Formula	Space group	Case	Method	Remark	Result
geikielite (MgTiO3)	R-3	-	r2SCANh	-	net magnetic moment μ 0.00 μB per atom
B4Os3	P6_3/mmc, hexagonal	-	DFT (r2SCAN)	-	V/N 9.8 Å³/atom
Rh3Bi4	C2/m	-	r2SCAN+rVV10	with spin-orbit coupling	signed distance to the hull of all other phases (positive above) 41 meV/atom
AlYZr	I4/mmm, tetragonal	-	DFT (r2SCAN)	-	largest site-resolved magnetic moment 0.23 μB; magnetic polarization J 0.09 T; abs(P(EF)) 40 %; energetic preference for ferromagnetism over the lowest-lying alternative ordering 7 meV per magnetic atom
Dion–Jacobson layered perovskite CsNb3O10Sr2	-	-	DFT (r2SCAN)	-	density 5.17 g/cm3; signed distance to the hull of all other phases (positive above) -13 meV/atom; cohesive energy (E_coh) 6.32 eV atom⁻¹
ordered Mg0.25Cd0.5Zn0.25Te	P-4m2, tetragonal	H_i	DFT (r2SCAN)	-	binding energy of a single interstitial H atom -1.77 eV; change in cell volume induced by one extra hydrogen atom 17.5 Å^3; change in total cell magnetisation on addition of one hydrogen atom 1 μB
Ge2H4Mg3O9	P31m, trigonal	-	r2SCAN+rVV10	-	self-trapping energy of the hole polaron 0.88 eV; self-trapped hole level depth 2.32 eV
Li15MnNO7	Pm, monoclinic	-	r2SCAN, with HSE06's ε∞	-	highest phonon frequency at Γ with the non-analytical term correction 735 cm⁻¹